{"compound": "Ti₄Co₅Cu", "space_group": "P4/mmm", "system": "(101) face, 8.7 Å thick", "method": "r²SCAN", "remark": "doubtful", "surface formation energy [J/m^2]": 2.15}
{"compound": "Nb2B3", "space_group": "Cmcm", "method": "r2SCAN+SOC", "density of electronic states g(E) within roughly 0.2 eV on either side of the Fermi level [states/eV per atom]": 0.269}